DFT results

When a rhodium-for-hafnium substitution in HfZrO$_{4}$ (Cmmm) is calculated with DD-RSH-CAM, the distance from the Rh atom to its nearest neighbour, O (charge -3) is 2.25 Å, the displacement of the Rh atom from the lattice site (charge -3) is 0.00 Å, the distance from the Rh atom to its nearest neighbour, O (charge -5) is 1.97 Å and the displacement of the Rh atom from the lattice site (charge -5) is 1.30 Å.
We ran DD-RSH-CAM on a rhodium-for-titanium substitution in tausonite (SrTiO$_{3}$) and found that its distance from the Rh atom to its nearest neighbour, O (charge +3) is 1.83 Å, its displacement of the Rh atom from the lattice site (charge +3) is 0.05 Å, its distance from the Rh atom to its nearest neighbour, O (charge +2) is 1.88 Å, its displacement of the Rh atom from the lattice site (charge +2) is 0.00 Å, its distance from the Rh atom to its nearest neighbour, O (charge +1) is 1.84 Å and its displacement of the Rh atom from the lattice site (charge +1) is 0.00 Å.